* clean RuAl(110) surface, surface Ru atom (bonded to 6 Al and 4 Ru, and to Si of the adsorbate; 0.1 Å above the adsorbate-free surface's top heavy atom; one of 2 alike) beside intact adsorbed SiF2, coverage 1.00 per nm²: PBEsol ΔSCF on r2SCAN+rVV10 geometries (remark: its lab check passed, but had no case like this) ΔBE(Ru 3d5/2) vs. the substrate peak 0.04 eV